{"formula": "Ru2PtGa3", "sg": "P4/mmm, no. 123", "case": "(110) surface, 8.6 Å thick layer", "xc": "r2SCAN+rVV10+SOC", "density of states within about 0.2 eV of the Fermi level [states/eV per atom]": 0.686}